| compound | space group | case | method | remark | phonon-limited resistivity at 300 K [μΩ cm] | expt. |
|---|---|---|---|---|---|---|
| L12 Zr3Al | - | - | r²SCAN | - | 36 | resistivity 93 μΩ cm (293 K) |
| CsCl-type ScAg | - | pressurized to 10 GPa | r²SCAN | doubtful | 17 | - |
| HfZrCN | P3m1, no. 156 | - | r²SCAN | - | 29 | - |
| VZrC2 | P-6m2, no. 187 | in the unit cell of VTaC2 | r²SCAN | - | 19 | - |
| ZrTaSi2 | R-3m, no. 166 | - | PBEsol | - | 47 | - |
| rock-salt ScSb | - | - | r²SCAN | - | 17 | - |
| ScIrSi3 | I4mm | - | PBEsol | - | 41 | - |
| IrPtNiAl3 | P4mm, no. 99 | - | PBEsol | - | 14 | - |
| L12 ScGa3 | - | - | PBEsol | - | 12 | - |
| β1-Ni3Si | - | pressurized to 6 GPa | r²SCAN | doubtful | 34 | Ni3Si (Pm-3m) at ambient pressure: resistivity 93 μΩ cm (293 K) |
| rock-salt TaC | - | +1.2% uniaxial strain parallel to [001] | PBEsol | - | 16 | unstrained TaC (cubic face-centered, Fm-3m): resistivity 24 μΩ cm |
| V2C | P-3m1, no. 164 | - | r²SCAN | - | 23 | - |
| AlB2-type VB2 | P6/mmm, no. 191 | pressurized to 10 GPa | PBEsol | - | 7 | VB2 (P6/mmm) at ambient pressure: resistivity 16 μΩ cm |
| TaWMo2 | F-43m, no. 216 | - | PBEsol | - | 5 | - |
| B2 TiRu | Pm-3m, no. 221 | - | PBEsol | - | 5 | - |
| Mo | - | - | r²SCAN | - | 5 | resistivity 5 μΩ cm (bcc, 298 K) |